DFT results

Calculations on the (Si_Y–V_Y) defect complex in C-type O₃Y₂ (charge -1, spin 1/2, on the Y site with 6 O at a mean 2.28 Å and the Y site with 6 O at a mean 2.28 Å, about C1 symmetry, nucleus: O with 2 Y at 2.19 to 2.21 Å, with the most spin) with r2SCAN on HSE06 geometries (remark: this charge is never the stable one; in a test radical the isotropic part was over 25% off the all-electron value) yield a ¹⁷O Fermi contact term of -88.7 MHz and a ¹⁷O anisotropic HFCC A_aniso (A∥ = A_iso + 2A_aniso) of -124 MHz.
With HSE06, we obtain for Cu on Zn's site next to Ga on Zn's site in wurtzite ZnO [P63mc] (in its lowest form at each charge) (remark: not checked against measurements) a defect relaxation volume in charge state +1 at EF = E_VBM of 0.7 Å3, a relaxation volume at charge +1, Fermi level at the bottom of the conduction band of 3.3 Å3, a gradient of formation energy against tensile biaxial strain, (001) plane, charge +1, p-type limit (EF at VBM) of -48 meV/%, a minimum ∂E_form/∂ε over orientations, uniaxial tension along [100] with lateral relaxation, charge state +1, Fermi level at Ev of -25 meV/% and a formation energy change per unit tensile strain under [100] uniaxial stress, highest value over orientations, q = +1, EF at the valence band maximum of -6 meV/%.